SrPd2Sb2 (strontium palladium antimonide) [P4/nmm], r2SCAN structure by DFT-r2SCAN => product of bulk resistivity and electron mean free path for current along a, with constant mean free path 14.5 ×10⁻¹⁶ Ω m², c-axis ρ₀λ figure of merit in the constant-mean-free-path approximation 45.3 ×10⁻¹⁶ Ω m², resistivity scaling figure of merit ρλ (constant-λ approximation, from orientation-averaged σ) 18.8 ×10⁻¹⁶ Ω m²
c-Si, Ag_Si–H_i, charge -1, spin 1/2, about Cs symmetry, nucleus: Si with 4 Si at 2.36 to 2.37 Å, 3.84 Å from the atom with the most spin, mean of 2 alike by DD-PBE0 on HSE06 geometries (remark: not fully relaxed) => N↑ − N↓ in the atom's Voronoi cell 0.033 electrons